When rhombohedral ordered Ba0.8Ca0.2Te (space group R-3m) is calculated with PBEsol, the formation energy is -1.7 eV per atom.
In experiments on ZrI2 (phase not stated), the formation enthalpy is -259.41 kJ/mol (298 K). We ran r²SCAN+D3(BJ) on rhombohedral ZrI2 (space group R-3) and found that its formation energy is -1.2 eV per atom.
When trigonal Bi4InSe7 (space group P-3m1) is calculated with vdW-DF3-opt1 (remark: doubtful: it includes the strain energy of another functional's geometry), the formation energy is -0.4 eV per atom.
We ran HSE06 on orthorhombic HgNa2Br4 (space group Cmmm) (remark: doubtful: it includes the strain energy of another functional's geometry) and found that its formation energy is -1.2 eV per atom.
When trigonal Bi2Pb2S5 (space group P-3m1) (ordered P-3m1 structure with 0% unlike-atom pairs) is calculated with r²SCAN+rVV10 (remark: doubtful: it includes the strain energy of another functional's geometry), the formation energy is -0.4 eV per atom.
When tetragonal Al4Ir2Fe (space group I4/mmm) is calculated with MACE-MPA-0 (machine-learned potential), the formation energy is -0.7 eV per atom.
When K5PtAgO2 (space group P4/mmm) is calculated with HSE06 (remark: doubtful: it includes the strain energy of another functional's geometry), the formation energy is -0.7 eV per atom.
We ran rSCAN on trigonal Sn2AgCo (space group P-3m1) (remark: doubtful: it includes the strain energy of another functional's geometry) and found that its formation energy is 0.1 eV per atom.
We ran LDA on tetragonal HgLiNaTe2 (space group I-4m2) and found that its formation energy is -0.6 eV per atom.
When tetragonal MnZnSi (space group P4/nmm) is calculated with SevenNet-0 (machine-learned potential) (remark: not the ground state), the formation energy is -0.1 eV per atom.
We ran MS-PBEl on tetragonal GaHgTe2 (space group I4/mcm) and found that its formation energy is -0.1 eV per atom.
We ran r²SCAN on MnPt4Cd3 (space group Pmmm) and found that its formation energy is -0.5 eV per atom.